Compound	System	Method	Remark	Result
surface-bound NO on the (110) facet of molybdenum	surface cell area 1.12 nm²	rev-vdW-DF2	lies above a mixture of thinner and denser layers in rev-vdW-DF2	work function of the adsorbate-covered surface at 16.0 per nm² 6.75 eV; mean net charge per adsorbate from Bader analysis, coverage 16.0 per nm² -0.52 e
clean Ru(0001) surface	full inhibitor layer of CF3C2H4SH (bound by CF3C2H4SH → C3H4SF3* + ½ H2), 1.57 nm² supercell, coverage of 5.7 molecules/nm²	r2SCAN+rVV10	-	work function 5.23 eV
an adlayer of atomic O on Cu(111)	0.9 nm² cell	rev-vdW-DF2	the surface itself rearranges; at best metastable in rev-vdW-DF2; may be far too high, as forms that rebuild the surface were set aside	work function of the adsorbate-covered surface at 10.0 per nm² 5.99 eV; mean net charge per adsorbate from Bader analysis, coverage 10.0 per nm² -0.96 e; work function of the adsorbate-covered surface at 13.3 per nm² 7.44 eV; mean net charge per adsorbate from Bader analysis, coverage 13.3 per nm² -0.75 e
adsorbed layer of P atoms on Rh(211)	surface cell area 1.07 nm²	rev-vdW-DF2	the surface itself rearranges	work function of the adsorbate-covered surface at 16.9 per nm² 4.96 eV; mean net charge per adsorbate from Bader analysis, coverage 16.9 per nm² 0.08 e